Simulation summary

Formula & Symmetry & System & Theory & Result \\
\hline
MgTl2Te2 & P-3m1 & - & HSE06 with spin-orbit coupling & HSE06 energy gap without minus with spin-orbit interaction 0.00 eV \\
chalcopyrite zinc germanium dinitride & - & carriers: electrons & PBEsol, with HSE06's band energies & relative contribution of acoustic phonons to the resistivity for conduction electrons, to the nearest 5 per cent 5 %; n-type density-of-states effective mass from HSE06 bands 0.21 m0 \\